Calculated properties

DFT (r2SCAN) predicts that Ca7ZnV8O16 [#12] has a formation energy of -2.60 eV per atom.

DFT (r2SCAN) gives K2Pd3S4 [Fddd] a formation energy of -0.84 eV per atom.

DFT (r2SCAN) gives Ti3Ta2C4 [#12] a formation energy of -0.89 eV per atom.

DFT (r2SCAN) predicts that low-BaSi2O5 has a formation energy of -3.17 eV per atom. When it is measured, the formation enthalpy is -585.5 kcal/mol (298 K).

hybrid DFT (HSE06) predicts that Li2SrGeS4 [#121] has a formation energy of -1.37 eV per atom.

hybrid DFT (HSE06) predicts that Lu2WO6 [#13] has a formation energy of -3.08 eV per atom.

r²SCAN+rVV10 gives CsBiHgSe3 [#63] a formation energy of -0.71 eV per atom.

r²SCAN+rVV10 predicts that ordered CdTe0.875Se0.125 [#216] has a formation energy of -0.54 eV per atom.

DFT (r2SCAN) predicts that Mg3CuGa3 [C2/m] has a formation energy of -0.17 eV per atom.

DFT (PBEsol) gives ScVB4 [#191] a formation energy of -0.90 eV per atom.

DFT (r2SCAN) predicts that MnAu4 [#87] has a formation energy of -0.20 eV per atom.

hybrid DFT (HSE06) gives Ag6GeO4(SO4) [#141] a formation energy of -0.77 eV per atom.

r²SCAN+rVV10 gives Ge3TeSe2 [#8] a formation energy of -0.13 eV per atom.

hybrid DFT (HSE06) predicts that MnSiF6 [#148] has a formation energy of -3.20 eV per atom.

r²SCAN+D4 gives Ho2Te5 [#63] a formation energy of -1.18 eV per atom.

DFT (r2SCAN) gives Zn7Pt(O2)8 [#148] a formation energy of -0.71 eV per atom.

DFT (r2SCAN) predicts that ZnGaAlO4 [#74] has a formation energy of -2.44 eV per atom.

hybrid DFT (HSE06) predicts that Ca6ThO8 [#225] has a formation energy of -3.06 eV per atom.

DFT (r2SCAN) gives PaNi4Pt [F-43m] a formation energy of -0.54 eV per atom.

vdW-DF-cx predicts that Ge3As2Te6 [#166] has a formation energy of -0.05 eV per atom.

r²SCAN+rVV10 gives CaNi2Si [#194] a formation energy of -0.53 eV per atom.

DFT (r2SCAN) gives Tl4Au6Se5 [P-62c] a formation energy of -0.26 eV per atom.

DFT (r2SCAN) gives LaIrO3 [#62] a formation energy of -2.23 eV per atom.

r²SCAN+rVV10 gives B3 BeSe a formation energy of -0.94 eV per atom.